formula & space group & case & method & remark & result \\
\hline
La$_{2}$TeH$_{4}$ & R$\bar{3}$m & P-for-Te substitution (P$_{Te}$), 25% P substitution & rev-vdW-DF2+SOC & doubtful: the moment doesn't fit the electron count, so bands are partly filled on this k-mesh & total spin moment m$_{s}$ of the cell 0.847 μB; maximum atom-resolved spin moment 0.224 μB; maximum absolute site-resolved orbital moment m$_{orb}$ 0.015 μB \\
Li$_{2}$CrF$_{6}$ & P4$_{2}$/mnm & neutral F vacancy defect (Vac$_{F}$) (site 1 of 2), 36-site supercell & DFT-PBEsol & - & total spin moment m$_{s}$ of the cell 9 μB; maximum atom-resolved spin moment 2.036 μB \\
SnO$_{2}$ & P1 & N-for-O substitution (N$_{O}$) (site 6 of 8), 6.25% N substitution & DFT (LDA) & - & total spin moment m$_{s}$ of the cell 1 μB \\
InAsS$_{3}$ & - & Ti-for-As substitution (Ti$_{As}$) in a sheet, sublattice concentration 1/4 & DFT (r2SCAN) & - & total spin moment m$_{s}$ of the cell 1 μB; maximum atom-resolved spin moment 0.766 μB \\